Compound & Symmetry & Functional & Remark & Energy of mixing from SnGeSi2O8 and SnGeHf2O8 in the Imm2 structure [meV/atom] \\
\hline
Sn2Ge2Hf3SiO16 & Pmm2 & DFT-PBE & doubtful: it includes the strain energy of another functional's geometry & 28.91 \\